Ge–O scission in Ge(OH)3-OH by HF(aq) (3 further explicit waters, etchant at 1 mol/L, associative path) was studied in r²SCAN-D4/SMD//B3LYP-D4 (remark: this method missed its lab check), where its relative Gibbs energy of the pre-reactive complex (25 °C, separated reactants as zero) equals 15.2 kJ/mol, its G_rel of the 1st TS (Ge–F formation with 2-fold H transfer, 25 °C, separated reactants as reference) equals 28.5 kJ/mol, its free energy of intermediate 1 (adduct) at 25 °C with respect to the separated reactants equals 6.5 kJ/mol, its ΔG(separated reactants → adduct Int2) at 25 °C equals 1.1 kJ/mol, its ΔG(INT3, adduct) vs. separated reactants at 25 °C equals -3.5 kJ/mol and its Gibbs energy ΔG of the Ge–O bond-breaking transition state TS3 at 25 °C referenced to infinitely separated reactants equals 16.7 kJ/mol.

A C atom (bonded to 2 H, N and C; one of 3 alike) of intact adsorbed NEt3 on amorphous HfO2 with 6.7 OH per nm² (coverage 0.84 per nm²) was studied in r²SCAN on r²SCAN+rVV10 geometries (remark: one small patch, and a learned potential made the glass), where its ground-state Bader charge of C equals 0.38 e, its final-state Bader charge of C, including the core-hole charge equals -0.77 e, its number of electrons gained by the adsorbate on core-hole formation from Bader analysis, which overestimates the charge transfer equals 0.11 and its peak-to-peak variation of the initial-state carbon 1s shift among like atoms equals 0.13 eV.